First-principles data

According to r²SCAN, the (11-23) surface of Pt3B2 [R-3c] has a surface energy of 1.4 J/m². At the HSE level, CdAs₂ (cadmium diarsenide) [P4₁2₁2] shows a calculated least direct gap of 1.49 eV, a density of 5.26 g/cm³ and an energy above competing phases of -42 meV/atom. In the lab, CdAs2 (I4122) shows a density of 5.86 g/cm³ (293 K).